First-principles data

1. BaTaO3 (space group Pm-3m), (110) surface: DFT-r2SCAN work function 3.2 eV
2. NiGe2 (space group Fm-3m), (110) surface, no spin: DFT-r2SCAN work function 4.7 eV
3. Al2MoHf3 (space group No. 164), (10-10)-oriented surface: DFT-r2SCAN work function 3.8 eV
4. Mn5Si3-type Zr5Si3 (space group No. 193), (0001)-oriented surface: DFT-r2SCAN work function 3.2 eV
5. PtNi2Mn (space group No. 123), (221)-oriented surface: DFT-r2SCAN work function 4.5 eV
6. Nb2ScN2H (space group No. 164), (01-12)-oriented surface: DFT-r2SCAN work function 2.9 eV
7. Rb4O (space group No. 139), (001)-oriented surface: r²SCAN+rVV10 work function 2.2 eV
8. In4CuN4 (space group No. 187), (0001)-oriented surface: DFT-r2SCAN work function 3.6 eV
9. Re2RhB (space group Cmcm), (041) surface: DFT-r2SCAN work function 5.0 eV
10. Zn2Nb (space group No. 194), (10-10)-oriented surface: DFT-r2SCAN work function 4.4 eV
11. Ni2La3B2N3 (space group No. 139), (110)-oriented surface, nonmagnetic calculation: DFT-r2SCAN work function 2.5 eV
12. Mn2B2H (space group No. 141), (107)-oriented surface: DFT-r2SCAN work function 4.8 eV
13. In2Hf3P2 (space group No. 166), (0001)-oriented surface: DFT-r2SCAN work function 3.9 eV
14. Tm5Pb3Ge (space group C2/m), (31-1) surface: DFT-r2SCAN work function 3.7 eV
15. GaIn2Pd2 (space group No. 164), (11-20)-oriented surface: DFT-r2SCAN work function 4.5 eV
16. MoW5 (space group No. 65), (101)-oriented surface: r²SCAN+rVV10 work function 4.3 eV
17. alpha-TiO, (010)-oriented surface: DFT-r2SCAN work function 2.7 eV [observed: TiO (phase not stated): work function 4.7 eV (photoemission spectroscopy)]
18. OsSb2 (space group No. 58), (101)-oriented surface: DFT-r2SCAN work function 4.8 eV
19. Mo2Ti (space group No. 164), (10-11)-oriented surface: r²SCAN+rVV10 work function 4.0 eV
20. Ta6Zn7 (space group R-3m), (01-12) surface: DFT-r2SCAN work function 4.3 eV
21. Co3Ni (space group P63/mmc), (10-10) surface: DFT-r2SCAN work function 4.8 eV
22. Nb3Ti2Hf (space group No. 65), (150)-oriented surface: DFT-PBEsol work function 3.8 eV
23. InSb2O6 (space group No. 162), (0001)-oriented surface: r²SCAN+rVV10 work function 4.8 eV
24. LaPt4Ag (space group F-43m), (100) surface: DFT-r2SCAN work function 4.7 eV
25. fcc Cu, (111)-oriented surface: DFT-r2SCAN work function 4.9 eV [observed: work function 4.94 eV (single crystal, (111) face, clean surface)]
26. V2TiB4 (space group No. 71), (010)-oriented surface: DFT-r2SCAN work function 3.8 eV
27. PdNiHf2Ge2 (space group No. 115), (001)-oriented surface, nonmagnetic calculation: DFT-r2SCAN work function 3.6 eV
28. Zn5CuPd3 (space group No. 12), (010)-oriented surface: DFT-r2SCAN work function 4.5 eV
29. Sn3Pt2Sb (space group No. 224), (111)-oriented surface: DFT-r2SCAN work function 4.3 eV
30. Sn4Li (space group No. 187), (11-20)-oriented surface: DFT-r2SCAN work function 3.9 eV
31. SnIn3O6 (space group No. 206), (111)-oriented surface: DFT-r2SCAN work function 3.9 eV
32. Al2C (space group No. 166), (01-12)-oriented surface: r²SCAN+D4 work function 3.6 eV